Computed values

compound	system	method	remark	transition-state destabilisation relative to the clean surface, both energies referenced to the gas (positive = less stable) [eV]
reaction Ru(acac)2(CO)2* + O* → Ru(CH3C(O)CHC(CH2)O)(acac)(CO)2* + OH* on Ru(0001) precovered with 7.5 O per nm²	1.59 nm² cell, acac: acetylacetonate	RPBE//rev-vdW-DF2	the clean surface's cell may differ in width	2.10